DFT results

* SrPd4Al6 (space group No. 187): r2SCAN resistivity times mean free path along worst axis 23.6 ×10⁻¹⁶ Ω m²